Relaxed structures from a DFT study of Zn on Al's site near the interface of amorphous Al2O3 on amorphous In3GaZn2O8

They can include metastable forms and reference structures, such as a clean host or a free molecule. Learned potentials proposed many of the starting structures, and made any amorphous part.

A periodic cell (Al51Ga10In30O158Zn21, charge -1), relaxed in r2SCAN:
270
Lattice="11 0 0 0 11 0 0 0 26.1985" pbc="T T T"
O 7.542 9.46 0.244
O 0.336 10.058 0.2
In 8.261 3.51 0.365
In 2.559 3.739 0.628
O 5.556 7.15 0.638
Zn 6.925 0.223 0.803
Zn 3.598 0.331 0.764
O 9.221 5.179 1.012
Ga 5.739 5.257 1.038
O 5.973 3.187 1.14
In 3.474 7.447 1.102
In 9.398 9.095 1.078
O 1.314 7.724 1.159
O 3.857 5.209 1.412
In 0.089 6.019 1.408
Zn 0.053 2.412 1.611
O 9.183 2.242 1.707
O 3.275 9.67 1.739
O 3.294 2.028 1.909
Zn 1.338 9.705 1.954
O 1.04 3.976 2.257
O 5.855 0.106 2.43
O 9.444 7.486 2.418
O 0.868 0.79 2.562
O 8.862 10.506 2.579
Zn 8.461 5.713 2.721
In 5.343 2.117 2.787
O 6.525 5.619 2.758
O 3.933 7.259 3.164
Zn 4.142 5.18 3.415
Ga 10.337 0.087 3.507
Ga 2.347 1.537 3.475
Zn 8.872 2.717 3.535
O 0.571 6.507 3.615
O 0.256 9.436 3.639
In 4.284 9.447 3.576
O 7.164 1.957 3.945
O 9.445 4.494 4.018
Ga 10.195 7.729 4.132
O 4.721 3.514 4.198
O 6.16 8.918 4.202
In 7.274 10.696 4.163
O 3.547 0.359 4.282
In 0.655 4.431 4.309
Zn 2.312 7.117 4.295
O 10.038 1.487 4.612
In 6.434 6.881 4.575
O 2.668 5.282 4.811
O 1.772 2.574 4.889
O 8.548 7.126 5.028
O 2.951 8.705 5.237
Zn 1.188 9.486 5.391
In 6.317 2.866 5.639
O 8.835 10.152 5.605
O 6.862 4.983 5.68
O 10.851 8.096 5.909
O 6.346 0.485 5.999
Zn 4.318 0.49 6.054
In 8.971 4.977 6.073
In 3.141 3.903 6.205
O 0.127 4.853 6.298
O 5.177 6.928 6.269
In 9.186 1.031 6.5
Zn 1.186 1.605 6.545
O 4.504 2.371 6.608
O 8.141 2.94 6.747
In 8.878 8.401 6.888
O 1.155 10.666 6.872
Zn 0.393 6.57 7.079
In 3.897 8.23 7.146
Zn 5.889 5.484 7.325
O 10.618 2.032 7.522
O 4.312 10.275 7.6
O 9.372 6.409 7.666
O 2.122 2.866 7.752
O 1.792 7.757 7.885
In 6.449 10.747 8.023
O 4.171 4.739 8.051
O 7.185 8.728 8.067
Ga 0.924 9.467 8.225
O 8.38 0.547 8.408
In 4.005 2.549 8.699
O 10.173 9.122 8.784
O 5.968 1.733 8.905
In 7.81 2.78 8.86
O 6.834 4.816 8.912
In 0.385 3.048 9.128
Zn 8.627 5.603 9.271
O 4.39 8.007 9.257
O 9.453 3.867 9.736
O 1.796 9.653 9.849
In 3.943 10.097 9.842
O 3.251 1.054 9.933
Zn 2.252 7.525 9.855
In 4.769 5.257 10.03
In 6.582 8.187 10.04
In 9.267 0.091 10.222
O 6.06 10.239 10.195
O 10.866 1.351 10.385
O 1.794 3.801 10.443
Ga 10.135 8.048 10.354
O 8.498 7.17 10.453
Zn 1.522 0.473 10.657
O 4.588 3.291 10.683
O 0.513 6.918 10.656
Zn 5.963 1.706 10.904
O 7.973 1.701 10.886
O 3.179 6.346 11.089
O 6.007 6.434 11.194
O 9.82 9.503 11.525
Ga 2.994 2.844 11.602
In 9.255 2.961 11.907
In 1.398 5.368 11.943
O 3.718 9.533 11.967
Zn 7.862 6.325 12.201
O 2.119 1.357 12.307
In 4.502 7.476 12.327
O 10.813 4.075 12.527
O 6.289 8.595 12.538
O 5.304 1.286 12.618
Zn 5.533 10.387 12.619
O 8.001 4.496 12.724
O 2.916 4.166 12.878
O 10.037 1.416 13.302
Ga 9.89 8.912 13.312
O 8.657 7.532 13.516
Ga 0.853 1.504 13.6
In 2.419 9.491 13.583
O 0.607 8.4 13.739
O 3.392 7.62 14.006
O 0.856 5.737 14.114
Ga 5.937 1.907 14.233
O 5.705 3.81 14.237
Al 10.923 4.285 14.27
Al 7.49 4.17 14.388
Zn 3.895 4.38 14.425
In 7.126 8.652 14.535
O 6.254 10.553 14.508
O 1.32 10.98 14.545
O 7.723 2.362 14.583
O 0.966 2.935 14.734
O 9.278 9.904 14.738
Al 0.651 7.177 15.05
In 9.197 1.046 15.245
O 9.467 4.498 15.295
O 7.24 5.68 15.398
O 3.198 9.553 15.682
O 4.95 1.617 15.762
Al 3.654 7.67 15.841
O 4.039 5.799 15.889
O 5.568 7.75 15.874
Zn 4.938 10.699 15.912
O 10.17 7.382 15.972
Al 8.836 6.208 16.113
O 1.934 6.997 16.22
Al 1.801 10.576 16.248
O 2.985 3.592 16.293
Al 5.744 5.879 16.42
Al 1.266 2.685 16.506
Al 9.534 9.296 16.469
O 8.014 8.255 16.565
O 10.474 2.1 16.664
Al 2.364 5.271 16.666
O 2.113 1.175 16.854
Al 4.503 2.863 16.913
O 0.301 9.784 16.9
O 0.656 4.388 17.004
O 8.621 10.901 16.991
Al 9.784 3.673 17.181
O 5.72 4.161 17.215
Al 6.464 8.325 17.473
O 5.433 9.813 17.524
O 8.047 2.728 17.643
O 8.787 5.175 17.623
O 3.79 7.757 17.865
O 6.479 6.497 17.96
Al 7.256 4.252 18.096
Al 8.041 1.05 18.222
O 2.583 10.271 18.213
O 4.221 2.039 18.428
O 2.521 5.332 18.431
Al 4.04 9.371 18.442
Al 0.809 9.653 18.633
Al 2.556 1.153 18.695
O 1.436 2.604 18.766
Al 1.062 4.402 19.017
Al 2.655 6.978 18.955
O 6.552 0.613 19.122
O 10.183 3.528 19.07
O 1.292 8.045 19.173
O 6.854 8.586 19.242
O 10.106 9.134 19.229
O 0.016 5.795 19.417
O 0.781 0.236 19.532
O 9.318 0.952 19.468
Al 10.866 1.898 19.486
Al 7.159 6.834 19.626
O 7.435 4.69 19.824
Al 9.391 5.05 19.845
Al 5.121 1.554 19.901
Al 10.609 7.471 19.878
O 8.87 6.812 19.989
O 4.533 9.355 20.197
Al 6.405 10.054 20.202
Al 9.458 10.383 20.268
O 3.375 0.899 20.371
O 3.396 6.816 20.549
O 5.909 6.413 20.846
O 5.876 2.852 20.949
O 1.802 4.339 20.873
O 7.954 10.188 21.081
O 0.432 1.925 21.242
O 5.589 0.379 21.347
Al 6.117 4.658 21.273
Al 4.812 7.785 21.325
Al 0.936 0.211 21.419
Al 3.798 10.523 21.47
O 9.787 4.651 21.564
Al 2.904 5.517 21.621
O 0.1 7.467 21.599
O 2.078 9.862 21.551
O 10.41 10.405 21.729
Al 1.351 3.118 22.057
O 6.128 8.749 22.084
O 4.328 4.601 22.194
Al 6.479 1.712 22.268
Al 1.669 8.165 22.371
Al 0.055 5.77 22.46
O 3.574 8.253 22.605
O 8.142 2.283 22.674
Al 7.526 9.56 22.66
O 7.149 4.851 22.803
O 1.825 6.308 22.776
Al 8.795 4.089 22.931
O 2.735 2.422 22.989
O 0.587 4.047 23.299
O 3.977 10.935 23.281
O 0.984 0.429 23.437
Al 10.432 10.002 23.422
Al 4.117 3.412 23.491
O 8.96 8.904 23.48
O 7.019 0.079 23.584
O 5.563 2.395 23.669
O 9.778 5.893 23.727
Al 2.626 0.863 23.863
O 0.721 8.807 23.858
O 4.963 6.416 24.122
Al 8.476 1.45 24.233
Al 6.521 5.75 24.216
Al 4.103 7.89 24.22
Al 5.392 10.784 24.348
Al 9.213 7.375 24.407
O 9.8 0.313 24.565
O 9.309 3.369 24.58
O 7.517 7.104 24.84
Al 0.041 3.842 24.936
O 5.324 9.092 24.857
Al 0.507 0.602 25.344
O 3.982 3.385 25.281
O 2.776 8.022 25.357
O 2.332 0.613 25.546
O 7.434 1.775 25.649
Al 5.663 2.584 25.577
O 6.571 4.59 25.56
Al 0.985 8.395 25.618
O 5.165 0.759 25.823
O 0.433 2.326 25.848
O 10.231 7.748 25.799
Al 6.511 8.196 25.828
O 0.99 4.942 25.951

A periodic cell (Al51Ga10In30O158Zn21, charge -1), relaxed in r2SCAN:
270
Lattice="11 0 0 0 11 0 0 0 26.1985" pbc="T T T"
O 7.541 9.466 0.242
O 0.335 10.062 0.199
In 8.254 3.519 0.37
In 2.559 3.743 0.627
O 5.552 7.157 0.63
Zn 6.924 0.229 0.8
Zn 3.598 0.336 0.764
O 9.222 5.187 1.008
Ga 5.737 5.266 1.036
O 5.973 3.193 1.136
In 3.471 7.453 1.1
In 9.396 9.097 1.079
O 1.311 7.728 1.156
O 3.857 5.214 1.409
In 0.091 6.021 1.41
Zn 0.051 2.419 1.611
O 9.181 2.25 1.707
O 3.274 9.674 1.739
O 3.294 2.033 1.91
Zn 1.337 9.708 1.955
O 1.038 3.985 2.255
O 5.856 0.114 2.427
O 9.445 7.492 2.422
O 0.867 0.796 2.558
O 8.864 10.509 2.579
Zn 8.464 5.718 2.721
In 5.346 2.124 2.786
O 6.528 5.627 2.752
O 3.928 7.262 3.162
Zn 4.141 5.184 3.414
Ga 10.339 0.091 3.506
Ga 2.346 1.54 3.476
Zn 8.871 2.721 3.538
O 0.57 6.513 3.618
O 0.26 9.441 3.644
In 4.28 9.446 3.58
O 7.164 1.961 3.947
O 9.446 4.499 4.016
Ga 10.194 7.735 4.139
O 4.723 3.519 4.197
O 6.162 8.918 4.19
In 7.273 10.699 4.164
O 3.536 0.355 4.283
In 0.656 4.435 4.309
Zn 2.31 7.121 4.298
O 10.039 1.489 4.612
In 6.439 6.884 4.574
O 2.67 5.285 4.811
O 1.771 2.577 4.89
O 8.549 7.132 5.035
O 2.953 8.7 5.245
Zn 1.193 9.49 5.398
In 6.315 2.863 5.645
O 8.83 10.153 5.611
O 6.863 4.983 5.675
O 10.85 8.104 5.917
O 6.338 0.483 5.994
Zn 4.311 0.487 6.055
In 8.971 4.978 6.075
In 3.143 3.91 6.208
O 0.126 4.858 6.296
O 5.196 6.94 6.276
In 9.195 1.035 6.501
Zn 1.19 1.612 6.556
O 4.496 2.37 6.603
O 8.145 2.942 6.745
In 8.873 8.405 6.902
O 1.151 10.67 6.879
Zn 0.391 6.573 7.08
In 3.903 8.221 7.159
Zn 5.902 5.488 7.327
O 10.621 2.041 7.531
O 4.312 10.265 7.593
O 9.373 6.412 7.67
O 2.123 2.88 7.756
O 1.794 7.754 7.893
O 4.181 4.745 8.046
In 6.449 10.752 8.02
O 7.2 8.74 8.113
Ga 0.925 9.467 8.231
O 8.385 0.547 8.401
In 4.009 2.556 8.7
O 10.177 9.123 8.8
O 5.978 1.75 8.883
In 7.823 2.783 8.863
O 6.843 4.817 8.912
In 0.394 3.052 9.143
Zn 8.631 5.608 9.279
O 4.406 8.009 9.278
O 9.461 3.87 9.746
In 3.936 10.09 9.831
O 3.253 1.045 9.908
Zn 2.244 7.513 9.861
O 1.792 9.645 9.856
In 4.787 5.253 10.03
In 6.599 8.225 10.106
In 9.287 0.081 10.204
O 6.04 10.295 10.185
O 10.879 1.346 10.386
O 1.815 3.807 10.447
Ga 10.139 8.045 10.372
O 8.505 7.166 10.472
Zn 1.538 0.477 10.662
O 4.599 3.285 10.68
O 0.512 6.909 10.678
Zn 5.972 1.643 10.88
O 7.984 1.683 10.879
O 3.176 6.334 11.084
O 6.02 6.41 11.217
O 9.834 9.508 11.534
Ga 3.014 2.858 11.614
In 9.265 2.925 11.922
In 1.39 5.353 11.963
O 3.691 9.534 11.97
Zn 7.877 6.287 12.21
O 2.149 1.363 12.303
In 4.499 7.476 12.297
O 6.278 8.637 12.442
O 10.883 3.964 12.528
O 5.29 1.326 12.618
Zn 5.467 10.414 12.63
O 8.08 4.488 12.771
O 2.94 4.18 12.898
O 10.062 1.375 13.309
Ga 9.882 8.932 13.323
O 8.626 7.567 13.499
Ga 0.88 1.489 13.594
In 2.398 9.441 13.588
O 0.579 8.37 13.771
O 3.413 7.594 13.995
O 0.756 5.707 14.127
Ga 5.928 1.987 14.209
O 5.792 3.885 14.305
Al 10.916 4.194 14.28
Zn 3.957 4.411 14.413
O 7.719 2.297 14.539
Al 7.655 4.154 14.472
In 7.097 8.647 14.478
O 6.189 10.487 14.494
O 1.329 10.954 14.534
O 1.004 2.886 14.761
O 9.257 9.905 14.756
Al 0.595 7.139 15.079
In 9.228 1.069 15.259
O 9.442 4.178 15.275
O 7.332 5.712 15.448
O 4.964 1.635 15.741
O 3.193 9.527 15.683
Al 3.655 7.659 15.831
O 4.056 5.802 15.895
O 5.589 7.744 15.862
Zn 4.911 10.722 15.903
O 10.152 7.406 16.043
O 1.932 6.976 16.196
Al 1.809 10.569 16.237
O 3.004 3.593 16.304
Al 5.771 5.854 16.392
Al 8.67 6.498 16.391
Al 1.296 2.665 16.536
Al 9.541 9.343 16.489
O 8.018 8.264 16.638
O 10.518 2.045 16.741
Al 2.367 5.258 16.657
O 2.169 1.158 16.84
Al 4.519 2.865 16.911
O 0.305 9.806 16.901
O 0.659 4.385 16.975
O 8.616 10.904 17
Al 9.799 3.668 17.116
O 5.737 4.164 17.223
Al 6.419 8.339 17.478
O 5.413 9.83 17.515
O 8.057 2.723 17.629
O 8.815 5.178 17.63
O 6.533 6.501 17.928
O 3.807 7.751 17.863
Al 7.277 4.239 18.097
Al 8.041 1.053 18.227
O 2.582 10.265 18.22
O 4.244 2.036 18.424
O 2.516 5.333 18.421
Al 4.034 9.371 18.446
Al 0.815 9.661 18.63
Al 2.577 1.151 18.685
O 1.457 2.605 18.729
Al 2.655 6.975 18.947
Al 1.054 4.402 19.003
O 6.555 0.607 19.126
O 10.204 3.538 19.053
O 1.297 8.05 19.162
O 6.815 8.579 19.244
O 10.108 9.143 19.221
Al 10.87 1.897 19.441
O 0.025 5.807 19.409
O 0.78 0.242 19.521
O 9.315 0.96 19.471
Al 7.155 6.833 19.628
O 7.438 4.696 19.818
Al 9.402 5.053 19.821
Al 5.13 1.554 19.903
Al 10.616 7.48 19.87
O 8.873 6.822 19.954
O 4.522 9.359 20.199
Al 6.398 10.05 20.214
Al 9.459 10.392 20.265
O 3.379 0.905 20.366
O 3.394 6.818 20.543
O 5.903 6.41 20.837
O 1.802 4.34 20.862
O 5.885 2.851 20.951
O 7.956 10.18 21.074
O 0.437 1.935 21.213
O 5.587 0.38 21.347
Al 6.115 4.656 21.272
Al 4.807 7.787 21.32
Al 0.932 0.224 21.407
O 9.783 4.669 21.549
O 2.071 9.871 21.547
Al 3.792 10.529 21.468
Al 2.901 5.518 21.613
O 0.095 7.478 21.592
O 10.409 10.415 21.725
Al 1.345 3.122 22.046
O 6.13 8.753 22.071
O 4.326 4.603 22.188
Al 6.485 1.707 22.274
Al 0.05 5.778 22.448
Al 1.665 8.174 22.367
O 3.57 8.259 22.6
O 8.146 2.294 22.671
Al 7.524 9.567 22.658
O 7.149 4.86 22.799
O 1.82 6.312 22.764
Al 8.799 4.105 22.923
O 2.729 2.43 22.986
O 0.576 4.049 23.288
O 3.972 10.942 23.278
O 0.979 0.44 23.432
Al 10.432 10.015 23.419
Al 4.115 3.415 23.487
O 8.959 8.914 23.478
O 7.011 0.088 23.571
O 5.562 2.4 23.667
O 9.771 5.899 23.717
Al 2.621 0.871 23.859
O 0.719 8.815 23.854
O 4.962 6.424 24.11
Al 8.498 1.487 24.238
Al 6.519 5.758 24.212
Al 4.1 7.897 24.216
Al 5.389 10.793 24.343
Al 9.211 7.383 24.402
O 9.801 0.325 24.566
O 9.309 3.372 24.578
O 7.514 7.113 24.834
O 5.323 9.099 24.849
Al 0.044 3.846 24.932
Al 0.507 0.607 25.345
O 3.98 3.39 25.277
O 2.774 8.027 25.354
O 2.332 0.618 25.543
O 7.435 1.784 25.645
Al 5.662 2.589 25.573
O 6.569 4.6 25.558
Al 0.982 8.401 25.615
O 5.165 0.765 25.821
O 0.432 2.332 25.847
O 10.229 7.753 25.794
Al 6.509 8.204 25.824
O 0.991 4.947 25.945

A periodic cell (Al51Ga10In30O158Zn21, net moment 1 μB), relaxed in r2SCAN:
270
Lattice="11 0 0 0 11 0 0 0 26.1985" pbc="T T T"
O 0.363 10.117 0.207
In 8.288 3.505 0.323
O 7.532 9.453 0.258
In 2.537 3.748 0.614
O 5.564 7.119 0.617
Zn 6.904 0.208 0.833
Zn 3.575 0.36 0.775
O 9.249 5.181 0.988
Ga 5.732 5.23 1.052
In 3.488 7.449 1.106
In 9.398 9.145 1.108
O 5.96 3.177 1.152
O 1.34 7.765 1.183
O 3.851 5.207 1.417
In 0.1 6.061 1.421
Zn 0.037 2.461 1.593
O 9.17 2.255 1.701
O 3.282 9.691 1.734
O 3.29 2.054 1.912
Zn 1.344 9.747 1.958
O 1.039 3.993 2.272
O 9.431 7.503 2.419
O 5.837 0.11 2.456
O 0.855 0.824 2.555
O 8.841 10.553 2.576
Zn 8.457 5.727 2.68
In 5.321 2.128 2.804
O 6.528 5.618 2.762
O 3.956 7.271 3.167
Zn 4.112 5.189 3.412
Ga 10.324 0.132 3.5
Ga 2.329 1.569 3.464
Zn 8.853 2.759 3.513
O 0.572 6.532 3.616
O 0.231 9.47 3.624
In 4.296 9.484 3.56
O 7.155 1.986 3.941
O 9.434 4.529 4.008
Ga 10.189 7.747 4.119
O 4.701 3.536 4.218
O 6.155 8.935 4.224
In 7.264 10.715 4.16
O 3.542 0.398 4.272
In 0.642 4.45 4.311
Zn 2.32 7.142 4.277
O 10.035 1.54 4.599
In 6.411 6.893 4.564
O 2.652 5.31 4.826
O 1.77 2.598 4.886
O 8.536 7.149 5.024
O 2.95 8.741 5.204
Zn 1.181 9.514 5.357
In 6.316 2.894 5.632
O 8.849 10.19 5.571
O 6.846 5.01 5.695
O 10.854 8.119 5.892
Zn 4.295 0.529 6.045
O 6.332 0.515 5.978
In 8.956 5.025 6.052
In 3.152 3.904 6.18
O 0.104 4.858 6.304
O 5.147 6.938 6.266
In 9.164 1.073 6.465
Zn 1.188 1.602 6.513
O 4.519 2.396 6.629
O 8.138 2.976 6.753
In 8.887 8.434 6.834
O 1.235 10.67 6.854
Zn 0.394 6.585 7.054
In 3.888 8.282 7.103
Zn 5.853 5.494 7.325
O 10.634 1.95 7.536
O 4.298 10.322 7.609
O 2.12 2.868 7.721
O 9.371 6.455 7.652
O 1.796 7.779 7.854
O 7.156 8.765 7.947
In 6.425 10.786 7.988
O 4.178 4.738 8.104
Ga 0.953 9.493 8.208
O 8.352 0.564 8.367
In 3.982 2.581 8.712
In 7.783 2.786 8.85
O 10.191 9.183 8.771
O 5.941 1.731 8.909
O 6.83 4.862 8.941
In 0.39 3.036 9.091
Zn 8.667 5.606 9.243
O 4.372 8.05 9.226
O 9.455 3.858 9.682
Zn 2.297 7.496 9.784
In 6.559 8.165 9.847
O 1.824 9.666 9.843
In 3.956 10.132 9.857
O 3.254 1.099 10.004
In 9.284 0.078 10.14
In 4.866 5.213 10.079
O 6.077 10.202 10.207
Ga 10.173 8.066 10.313
O 10.85 1.369 10.392
O 1.864 3.743 10.373
O 8.51 7.226 10.375
O 0.539 6.904 10.577
Zn 1.49 0.454 10.668
O 4.647 3.259 10.739
Zn 5.963 1.649 10.904
O 7.957 1.668 10.854
O 3.219 6.318 11.042
O 6.026 6.573 11.187
O 9.873 9.529 11.487
Ga 3.002 2.757 11.577
In 9.251 2.927 11.84
In 1.435 5.315 11.822
O 3.775 9.589 12.026
Zn 7.916 6.38 12.103
O 2.096 1.298 12.329
In 4.454 7.489 12.306
O 10.867 3.985 12.384
O 7.971 4.531 12.527
O 5.293 1.232 12.656
O 2.897 4.096 12.846
O 6.181 8.62 12.776
Zn 5.526 10.376 12.794
O 10.002 1.389 13.291
Ga 9.919 8.983 13.27
O 8.668 7.605 13.428
Ga 0.819 1.45 13.608
O 0.625 8.401 13.687
In 2.451 9.505 13.654
O 0.887 5.692 13.962
O 3.37 7.553 14.003
O 5.689 3.977 14.109
Al 10.947 4.243 14.109
Ga 5.87 2.12 14.165
Al 7.536 4.257 14.225
O 7.684 2.456 14.438
Zn 3.851 4.521 14.361
O 6.502 10.546 14.484
In 7.181 8.531 14.638
O 1.298 10.968 14.593
O 0.911 2.908 14.72
O 9.396 9.899 14.799
O 9.423 4.545 14.937
Al 0.736 7.11 14.908
In 9.1 1.082 15.194
O 7.271 5.737 15.322
O 3.052 9.404 15.718
O 5.088 1.691 15.775
O 10.189 7.27 15.816
O 4.04 5.789 15.897
Al 8.966 5.969 15.931
Al 3.624 7.653 15.863
O 5.611 7.712 15.935
O 1.891 6.893 16.193
Zn 6.052 0.115 16.32
O 2.954 3.565 16.281
Al 9.75 8.98 16.312
Al 1.809 10.539 16.291
Al 5.767 5.882 16.378
Al 1.196 2.664 16.478
O 8.077 8.442 16.641
O 10.376 2.084 16.674
Al 2.343 5.218 16.696
O 7.969 0.32 16.791
O 2.027 1.167 16.889
Al 4.497 2.9 16.917
O 0.269 9.726 16.95
O 0.608 4.322 17.068
O 5.726 4.194 17.185
Al 9.758 3.564 17.434
O 8.862 5.14 17.493
Al 6.525 8.299 17.52
O 5.465 9.775 17.5
O 8.016 2.862 17.837
O 3.788 7.739 17.86
O 6.6 6.42 17.966
Al 7.246 4.443 18.099
O 2.556 10.265 18.218
Al 7.922 1.188 18.319
O 4.203 2.044 18.418
Al 4.038 9.382 18.378
O 2.517 5.309 18.451
Al 2.535 1.152 18.701
Al 0.802 9.626 18.69
O 1.409 2.577 18.851
Al 2.672 6.959 18.968
Al 1.085 4.374 19.091
O 6.476 0.602 19.177
O 10.162 3.494 19.228
O 1.298 8.006 19.185
O 6.849 8.543 19.284
O 10.123 9.094 19.301
O 9.309 0.892 19.397
O 0.013 5.75 19.492
O 0.757 0.204 19.594
Al 10.867 1.852 19.568
Al 7.198 6.812 19.695
Al 5.067 1.548 19.921
O 7.478 4.748 19.863
Al 10.639 7.444 19.942
Al 9.411 5.04 20.018
O 8.903 6.806 20.077
O 4.507 9.355 20.168
Al 6.368 10.001 20.283
Al 9.453 10.361 20.289
O 3.361 0.884 20.372
O 3.413 6.791 20.553
O 5.88 2.851 20.934
O 1.825 4.321 20.901
O 5.907 6.403 20.871
O 7.946 10.219 21.104
O 0.405 1.91 21.31
Al 6.095 4.654 21.301
Al 4.803 7.78 21.306
O 5.546 0.371 21.397
Al 0.916 0.194 21.487
Al 3.775 10.499 21.488
Al 2.929 5.503 21.643
O 2.061 9.847 21.575
O 9.771 4.656 21.72
O 0.142 7.433 21.651
O 10.383 10.4 21.77
O 6.144 8.775 21.997
Al 1.371 3.099 22.09
O 4.345 4.572 22.199
Al 6.426 1.707 22.255
Al 1.692 8.16 22.413
Al 0.132 5.765 22.573
O 3.607 8.276 22.6
O 8.115 2.17 22.686
Al 7.547 9.518 22.668
O 7.151 4.795 22.814
O 1.907 6.319 22.816
Al 8.717 3.902 22.921
O 2.765 2.388 22.975
O 0.682 4.065 23.331
O 3.954 10.903 23.318
O 0.981 0.421 23.465
Al 4.119 3.396 23.508
O 8.974 8.866 23.494
Al 10.441 9.981 23.464
O 7.022 0 23.639
O 5.563 2.371 23.677
Al 2.624 0.862 23.891
O 0.739 8.804 23.887
O 10.055 5.947 23.958
O 4.999 6.406 24.075
Al 8.358 1.256 24.237
Al 6.544 5.721 24.229
Al 4.115 7.862 24.219
Al 5.371 10.748 24.377
Al 9.27 7.375 24.482
O 9.784 0.286 24.588
O 9.285 3.456 24.564
O 7.558 7.068 24.845
O 5.353 9.049 24.837
Al 10.985 4.025 24.928
O 3.986 3.385 25.286
Al 0.482 0.681 25.362
O 2.798 8.031 25.361
O 2.311 0.721 25.576
Al 5.657 2.576 25.598
O 6.565 4.561 25.566
O 7.423 1.752 25.659
Al 1.007 8.435 25.653
O 5.155 0.742 25.836
O 0.377 2.424 25.827
Al 6.536 8.167 25.829
O 10.239 7.831 25.873
O 1.027 5.015 25.98
